First-principles data

1. MoOCl$_{4}$(a) → MoCl$_{4}$(a) + O(a) on the Mo(321) surface with a preadsorbed hydrogen density of 10.8 atoms/nm², supercell area of 1.11 nm²: harmonic transition-state theory on r²SCAN+rVV10//rev-vdW-DF2 (remark: the same calculation in rev-vdW-DF2 missed its lab check on clean surfaces' barriers; it may split as it lands; the barrier may be too high, as the path starts above the reactants' lowest state; the layer rearranges into a higher form than its reference, and a lower one may exist; may be too fast, as any rise to the separated fragments isn't counted; further bonds break past the saddle) log10 of the forward rate coefficient in s⁻¹ at 200 °C 8.8, log10 of the forward rate coefficient in s⁻¹ at 300 °C 9.5, log10 of the forward rate coefficient in s⁻¹ at 400 °C 10.0
2. elementary step CHCHCHC* → CHCHC* + CH* on Ru(0001) at an O precoverage of 11.8 nm⁻², supercell area of 1.02 nm²: harmonic transition-state theory on RPBE//rev-vdW-DF2 log10 of the forward rate coefficient in s⁻¹ at 200 °C 2.1, log10 of the forward rate coefficient in s⁻¹ at 300 °C 4.0, log10 of the forward rate coefficient in s⁻¹ at 400 °C 5.3
3. conversion of adsorbed C$_{2}$H$_{5}$ and adsorbed oxygen into adsorbed CH$_{3}$CH and adsorbed OH on Ir(111): harmonic transition-state theory on rev-vdW-DF2 (remark: this method missed its lab check on barriers) log₁₀(k$_{1}$/s⁻¹), forward step, per site with θ = 1 for each adsorbed reactant, T = 200 °C 1.8, log₁₀(k$_{1}$/s⁻¹), forward step, per site with θ = 1 for each adsorbed reactant, T = 300 °C 3.7, log₁₀(k$_{1}$/s⁻¹), forward step, per site with θ = 1 for each adsorbed reactant, T = 400 °C 5.1, log10(k$_{rev}$/s⁻¹) at 300 °C, per site at unit coverages 4.5